{"compound": "silicon replacing Hf at the (011) twin boundary in monoclinic HfO₂", "system": "substituting for Hf 0.4 Å from the boundary plane, charge 0, one solute atom per 1.13 nm²", "method": "r2SCAN", "remark": "not checked against measurements", "energy change on moving the solute from a substitutional site in bulk HfO₂ to the segregation site [eV]": -2.00}